compound  case  functional  remark  result
initially bare Al(100), after adsorbing 25.1 O per nm²  reaction O(g) → O(surface), 1.27 nm² cell  RPBE//r2SCAN+rVV10  r2SCAN+rVV10 missed its lab check; a rebuilt layer, which a real surface needn't reach  ΔEr averaged over coverage from 0 to this value -7.27 eV
initially bare Si(100), with buckled dimers (p(2×2)), after adsorbing 8.5 F per nm²  reaction HF(g) → F(surface) + 1/2 H2(g), 1.18 nm² cell  r2SCAN+rVV10  this method missed its lab check on metals; a rebuilt layer, which a real surface needn't reach  ΔEr averaged over coverage from 0 to this value -1.94 eV
hydroxylated monoclinic HfO₂ (1̄11) slab, 2.3 terminal OH and 2.3 bridging OH per nm², 4.6 OH per nm² replaced by Cl  reaction OH(surface) + 1/2 Cl2(g) → Cl(surface) + 1/2 O2(g) + 1/2 H2(g), 1.31 nm^2 surface supercell  rev-vdW-DF2//r2SCAN+rVV10  not checked against measurements  ΔEr averaged over coverage from 0 to this value 1.32 eV
initially clean diamond(100)-(2×1) with symmetric dimers after adsorption of 15.8 O atoms per nm²  reaction 1/2 O2(g) → O(surface), 1.01 nm^2 surface supercell  RPBE//r2SCAN+rVV10  r2SCAN+rVV10 missed its lab check on metals; a rebuilt layer, which a real surface needn't reach; r2SCAN+rVV10's magnetism here may be an artefact  ΔEr averaged over coverage from 0 to this value -2.53 eV; mean reaction energy between 7.9 nm⁻² and this coverage -2.68 eV
Si0.5Ge0.5(100)-(2×1), with one H on each dimer atom, after adsorbing 2.4 HF per nm²  reaction HF(g) → HF(surface, split or whole), 1.23 nm² cell  rev-vdW-DF2//r2SCAN+rVV10  r2SCAN+rVV10 missed its lab check on metals; a rebuilt layer, which a real surface needn't reach; one random arrangement of the alloy  ΔEr averaged over coverage from 0 to this value -1.28 eV; mean reaction energy between 1.6 nm⁻² and this coverage -1.44 eV
originally adsorbate-free Ge(100) with buckled dimer rows in p(2×2) order, with 12.5 H nm⁻² added by adsorption  reaction H(g) → H(surface), 1.28 nm^2 surface supercell  rev-vdW-DF2//r2SCAN+rVV10  r2SCAN+rVV10 missed its lab check on metals; a rebuilt layer, which a real surface needn't reach  ΔEr averaged over coverage from 0 to this value -2.59 eV
(111)-oriented bixbyite In₂O₃ with 5.1 oxygen atoms per nm² of its clean surface exchanged for chlorine at 2 Cl per O  reaction O(surface) + Cl2(g) → 2 Cl(surface) + 1/2 O2(g), 1.78 nm^2 surface supercell  rev-vdW-DF2//r2SCAN+rVV10  not checked against measurements; a rebuilt layer, which a real surface needn't reach  ΔEr averaged over coverage from 0 to this value -1.00 eV
initially bare Cu(111), after adsorbing 6.1 H per nm²  reaction H(g) → H(surface), 0.66 nm² cell  r2SCAN+rVV10  this method missed its lab check  ΔEr averaged over coverage from 0 to this value -2.70 eV